monoclinic ordered LiGaSe0.5S1.5 [C2, no. 5] / DFT-HSE06 / volume 20.8 Å³ per atom
RhPSe [P213], at 10 GPa / HSE12s / volume 15.3 Å³ per atom